## monoclinic Se (C2/m)
DFT-LDA results
remark: doubtful: it includes the strain energy of another functional's geometry
ΔE relative to P3121: 72.44 meV per atom